According to RPBE on rescaled rev-vdW-DF2 geometries, O_Rh in Rh(110) (site depth 1.2 Å) (O does not stay on-site when relaxed) (remark: the same calculation in rev-vdW-DF2 missed its lab check on pure metals; metastable, as the impurity lies lower away from the site) has an O_Rh defect formation energy with chemical potentials from gas-phase H$_2$O minus H$_2$ for O and the elemental solid for Rh of 1.95 eV and an impurity segregation energy, E(this site) − E(same site type 5.2 Å deep) of -1.79 eV.
At the r2SCAN level, polar orthorhombic (Pca21) Hf0.5Zr0.5O2 with Ba on 6.25% of the cation sites and compensating vacancies on 3.12% of the O sites (stress-free, one quasi-random Hf15Zr15Ba2O62 cell, lowest unconstrained path found for polarization reversal in 32 formula units) (remark: not checked against measurements; the path passes a structure below both polar states) shows a ferroelectric switching energy barrier of 27.3 meV per formula unit.